First-principles data

Q: What does HSE06 give for the silver–indium complex (Ag_{Zn}–In_{Zn}) in wurtzite ZnO (charge +1, spin 1/2, about C1 symmetry, nucleus: Zn with 4 O at 1.96 to 1.99 Å, 3.06 Å from the atom with the most spin) (remark: the isotropic part lacks core polarization)?
A: The isotropic ⁶⁷Zn hyperfine coupling a is -5.82 MHz and the axial ⁶⁷Zn hyperfine coupling b (A∥ = a + 2b) is 0.75 MHz.